DFT results

| Crystal | Space group | Case | Method | Remark | Result |
|---|---|---|---|---|---|
| iridium monosilicide (IrSi) | Pnma, no. 62 | vacancy-assisted Na migration, substitutional on the Si site, paired with a Si vacancy, b < a < c setting, chemical potentials limited by the elemental phases or spontaneous vacancy formation, competing compounds neglected | RPBE on r²SCAN geometries | the same calculation in r2SCAN missed its lab check; may not be converged with the cell's size; an upper bound; diffusion in real samples may be far faster | activation energy of diffusion with equilibrium vacancies (Ir-rich) 2.63 eV; activation energy of diffusion with equilibrium vacancies (Si-rich) 3.95 eV |
| bare anatase TiO2(101) | - | Si atom (bonded to H and 3 N) of intact adsorbed SiH(NMe2)3, coverage 0.86 per nm² | r²SCAN+rVV10 | at best metastable, as a reacted form is lower | bond length Si-H 1.49 Å; shortest bond length Si-N 1.70 Å; longest bond length Si-N 1.81 Å; height above the adsorbate-free surface's top heavy atom 2.5 Å |
| a shorted capacitor of wurtzite Al0.67Sc0.33N (0001) on Mo(110) and under W(110) | - | 8 cation planes thick, ordered alloy with zigzag chains of the rarer cation, bcc Mo and bcc W strained to fit the film, abrupt single-domain model, polarized away from the top interface | r²SCAN+rVV10 | not checked against measurements | out-of-plane zero-field polarization of the structure in the film's middle (counted from the layered hexagonal structure) 109.0 μC/cm²; electric displacement field in the film's middle 110.3 μC/cm²; out-of-plane strain in the film's middle (relative to the bulk at the same in-plane lattice) 0.3 %; mean out-of-plane polar cation-anion offset in the bulk 0.50 Å |
| bare (110)-oriented W | - | band of the symmetric C-H stretch of CH2 bonded to C and S (one mode per cell) at the reacting site after the step EtSH → SEt* + H* (EtSH dissociates at a bond to H), 1.1 nm² per periodic cell | PBEsol | not checked against measurements; the product may have lower forms | infrared intensity (per cell, field normal to the surface) 0.5 km/mol |
| reaction Ru(CO)4* → Ru(CO)3* + CO* on Ru/Si-terminated CsCl-type RuSi(110) precovered with 10.3 H per nm² | - | slab cell with a surface area of 0.97 nm² | harmonic transition-state theory on optB88-vdW//rev-vdW-DF2 | the same calculation in rev-vdW-DF2 missed its lab check on clean surfaces' barriers; the layer rearranges into a higher form than its reference, and a lower one may exist; only an estimate, as no saddle converged; may be too fast, as any rise to the separated fragments isn't counted | log10 of the reaction probability per collision from the gas (300 °C, if the layer doesn't block it) 0.0 |
| substitutional carbon (C_O) with additional hydrogen near the a-HfO$_2$/a-InGaZnO$_4$ heterointerface | - | 6.7 angstroms inside the InGaZnO$_4$ (amorphous) from interface 1 | HSE06 | one site in one model; includes a wider rearrangement of the stack; an unsure charge correction; the passivant doesn't stay bonded at the defect; a nearby site is lower; a lower state of another sort isn't counted; not checked against measurements | binding energy (positive if bound) relative to a free H atom (Fermi level at the VBM of amorphous InGaZnO4) 4.37 eV; binding energy (positive if bound) relative to a free H atom (Fermi level at mid-gap of amorphous InGaZnO4) 3.06 eV |
| rhombohedral BTO | - | Fe interstitial defect (Fe$_{i}$) | r2SCAN | a lower state may be missing | unpaired electrons (charge +4) 4; unpaired electrons (charge +3) 3; unpaired electrons (charge +2) 2; unpaired electrons (charge +1) 1; local moment on the Fe atom (charge +4, in its PAW sphere) 2.93 μB; local moment on the Fe atom (charge +3, in its PAW sphere) 2.58 μB |
| OH adsorbate on an InP(100)-(2×2) slab ending in P dimers that each hold one H atom | - | intact molecule, surface coverage 0.72 nm^-2 | rev-vdW-DF2//r²SCAN+rVV10 | not checked against measurements; a bond of the surface opens | adsorption energy (negative if bound) -2.54 eV |
| bare C54-TiSi2(001) | - | surface Si atom (bonded to Si and 4 Ti, and to Ti of the adsorbate; level with the adsorbate-free surface's top heavy atom; one of 2 alike) beside intact adsorbed Ti(NMe2)4, coverage 0.64 per nm² | r²SCAN+rVV10 | the thin slab distorts; the surface is metastable, as it has a lower form; partly dissociated, with a bond stretched by over 18% | bond length Si-Si 2.53 Å; shortest bond length Si-Ti 2.55 Å; longest bond length Si-Ti 2.82 Å; bond length Si-Ti (to the adsorbate) 2.70 Å |
| diffusion of the pair of substitutional P and a vacancy on Ni sites along the Σ5 (310)[001] symmetric tilt grain boundary in CsCl-type NiAl | - | - | r2SCAN | not checked against measurements; a path might leave an antisite behind; a lower path may exist | migration barrier (along [1-30]) 4.09 eV; migration barrier in the easiest direction minus the bulk's -0.60 eV; migration barrier in the easiest direction minus the bulk's, plus the segregation energy -2.88 eV |
| a shorted capacitor of polar (Pca21) Hf0.5Zr0.5O2 (111) between Ru(0001) electrodes | - | 6 cation planes thick, ordered alloy, hcp Ru strained to fit the film, abrupt single-domain model, polarization counted from cubic fluorite, with V in place of all the outermost cations and 1/2 O added for each outermost cation at its top interface, at the top electrode | RPBE on r²SCAN+rVV10 geometries | the same calculation in r2SCAN+rVV10 missed its lab check; sensitive to spin; includes any change in the interface's bonding | change in the electron barrier on polarization switching (pointing away from the electrode minus toward it) -0.55 eV |
| gas-phase dissociative ionization e⁻ + Hf(NMe2)(OMe) → Hf(OMe) + NMe2⁺ (rearranged) + 2 e⁻ | - | - | ωB97M-V//ωB97X-D3(BJ) | not checked against measurements | thermochemical threshold energy at 0 K 9.57 eV |
| an extra Co atom in amorphous GeSe2 | - | charge +1, mean over cells | r2SCAN | a learned potential made the glass | strain energy of the glass (at the transition state of migration) 0.81 eV |
| single Pd adatom on a freestanding 1T-ZrSe$_2$ monolayer | - | - | r²SCAN+rVV10 | - | most stable charge with Fermi level in mid gap 0.00 e |
| c-silicon | - | substitutional I (ISi), net charge: +2, unpaired electrons: 1, free-carrier scattering omitted | PBEsol (partly with r²SCAN force constants) + T-matrix and Boltzmann transport | the same calculation in r2SCAN missed its lab check on dopants that give free carriers; leaves out scattering by the defect's spin or reorientation; from a small supercell, whose images affect the defect strongly | threshold defect concentration (lowering the lattice thermal conductivity at 300 K by 10%) 1.7e+18 cm⁻³; threshold defect concentration (lowering the lattice thermal conductivity at 300 K by 50%) 4e+19 cm⁻³ |
| CO on η2-CuAl(001) with mixed Al/Cu termination (cell axes ordered b < c < a) | - | - | RPBE//rev-vdW-DF2 | the same calculation in rev-vdW-DF2 missed its lab check on binding energies | harmonic free energy of adsorption at 10 Pa (200 °C) 0.64 eV; harmonic free energy of adsorption at 10 Pa (300 °C) 0.86 eV; harmonic free energy of adsorption at 10 Pa (400 °C) 1.07 eV |